DFT results

We ran r²SCAN on rhombohedral CeRbS2 (space group #166) (+1.2% uniaxial deformation along [1-100]) (remark: without LO-TO splitting) and found that its highest optical phonon frequency at Γ is 244 1/cm. When AgNiZn2 (space group P4/mmm) is calculated with PBEsol (remark: without LO-TO splitting), the highest optical phonon frequency at Γ is 224 1/cm. When monoclinic VAlGaInAs4 (space group #6) (+2.4% uniaxial deformation along [100]) is calculated with PBEsol (remark: without LO-TO splitting), the highest optical phonon frequency at Γ is 339 1/cm. When tetragonal V3NbPt4 (space group #139) (at the lattice parameters of Co4NbV3) is calculated with SevenNet-0 (machine-learned potential) (remark: without LO-TO splitting), the highest optical phonon frequency at Γ is 363 1/cm.